| compound | space group | system | observed | theory | remark | result |
|---|---|---|---|---|---|---|
| LaPtI | P-3m1 | +1.5% biaxial strain parallel to (0001) | - | M06-SX | - | calculated band gap E_g 1.30 eV |
| SnVS3Se | P3m1 | - | - | PBEsol+SOC | - | density of states within about 0.2 eV of the Fermi energy 0.537 states/eV per atom; max. atomic spin moment m_s 0.571 μ_B; magnitude of the largest atomic orbital magnetic moment 0.021 μ_B |
| Rb4H4TeSSe2 | Cm | - | - | PET-OMat-S+D3(BJ) (machine-learned potential) | without LO-TO splitting | highest Γ-point phonon frequency 2578 cm⁻¹ |
| Hg2Be2SSe3 | P3m1 | at the lattice parameters of Cd2Be2SSe3 | - | evGW@r2SCAN | - | calculated band gap E_g 1.00 eV |
| SnS2 | Pnnm | - | SnS2 (CdI2 type (C6), P-3m1): smallest direct gap = 2.88 eV (direct transition, optical absorption) | HSE06 | - | calculated minimum direct band gap 1.024 eV |
| Ba2SrNa | P4mm | - | - | vdW-DF3-opt1 | - | E_f 0.03 eV per atom |
| ordered Rb1.5K0.5S | P-4m2 | - | - | PET-OMat-S (machine-learned potential) | - | mean atomic volume 38.8 Å3/atom |
| LaRhBN | P4/nmm | - | - | PBEsol | - | bulk modulus K 181 GPa |
| SrZn2Al2 | I4/mmm | - | - | SevenNet-0 (machine-learned potential) | - | C44 24.36 GPa; Poisson's ratio ν_H in the Hill approximation 0.345; polycrystalline longitudinal sound velocity 4.339 km/s; v_t (polycrystal) 2.111 km/s; θ_D from the mean sound velocity 256.6 K |
| MnS2 | P-3m1 | - | - | BEEF-vdW | - | total magnetic moment per atom 1.00 Bohr magnetons per atom |
| Pd3Sn2S2 | R-3m | - | - | SG4 | - | mean atomic volume 18.6 Å3/atom |
| Sc2SnP | R-3m | - | - | PBEsol | - | C13 55.56 GPa; C33 145.4 GPa; C44 52.17 GPa; Poisson's ratio ν_H in the Hill approximation 0.273; polycrystalline longitudinal sound velocity 5.404 km/s; v_t (polycrystal) 3.021 km/s |